Ni₃Cu₃Sn₂ (Pm, monoclinic), (001) in-plane biaxial strain of -3% by PBE → distance from tin to the furthest atom in its first coordination sphere 2.851 Å, ε_⊥ (normal to the (001) plane) 4.155 %
calcium orthostannate (Pbam, orthorhombic), -0.5% [001] uniaxial strain by PBE → distance from tin to the furthest atom in its first coordination sphere 2.167 Å, average strain perpendicular to the loading direction 0.132 %
Sr2HfSnO6 (C2/m), at 4.5 GPa by PBE → distance from tin to the furthest atom in its first coordination sphere 2.070 Å, volume change -2.789 %
Ag3Cu3Sn2 (Pmm2), +1% biaxial strain in the (001) plane by r2SCAN → distance from tin to the furthest atom in its first coordination sphere 3.056 Å, ε_⊥ (normal to the (001) plane) -1.258 %
AuCu₂Sn (Amm2, orthorhombic), (001) in-plane biaxial strain of -1% by PBE → distance from tin to the furthest atom in its first coordination sphere 3.205 Å, ε_⊥ (normal to the (001) plane) 1.855 %
Sn₄Se₃S₅ (Cm, monoclinic), (001) in-plane biaxial strain of +0.75% by PBE+D3(BJ) → distance from tin to the furthest atom in its first coordination sphere 2.715 Å, ε_⊥ (normal to the (001) plane) -0.784 %
Ag₅CuSn₂ (Immm, orthorhombic) by PBE → distance from tin to the furthest atom in its first coordination sphere 3.613 Å
WSnS₄ (Imma, orthorhombic) by r2SCAN → distance from tin to the furthest atom in its first coordination sphere 2.638 Å
SnPbZrNbO₆ (Imm2, orthorhombic), -1.5% [100] uniaxial strain by r2SCAN → distance from tin to the furthest atom in its first coordination sphere 2.378 Å, average strain perpendicular to the loading direction 0.658 %
copper cobalt tin selenide (C2, monoclinic), (001) in-plane biaxial strain of +1% by PBE → distance from tin to the furthest atom in its first coordination sphere 2.649 Å, ε_⊥ (normal to the (001) plane) -0.822 %
Sn₃Ge₃Se₃TeS₂ (Amm2, orthorhombic), P = 0.5 GPa by PBEsol → distance from tin to the furthest atom in its first coordination sphere 3.136 Å, volume change -1.040 %
SnGe₂N₄ (Imma, orthorhombic), (001) in-plane biaxial strain of +0.75% by PBE → distance from tin to the furthest atom in its first coordination sphere 2.157 Å, ε_⊥ (normal to the (001) plane) -0.612 %
Ba₃Ti₂SnO₉ (Pmm2, orthorhombic), +1.5% [010] uniaxial strain by PBEsol → distance from tin to the furthest atom in its first coordination sphere 2.131 Å, average strain perpendicular to the loading direction -0.444 %
ZnSnO2 (Imma), at 2 GPa by r2SCAN → distance from tin to the furthest atom in its first coordination sphere 2.202 Å, volume change -7.094 %
Au3Ag3Sn2 (Pmm2) by PBEsol → distance from tin to the furthest atom in its first coordination sphere 3.060 Å
AuIn₂Sn₂ (C2/c, monoclinic), +2.4% [001] uniaxial strain by PBE → distance from tin to the furthest atom in its first coordination sphere 3.131 Å, average strain perpendicular to the loading direction -0.828 %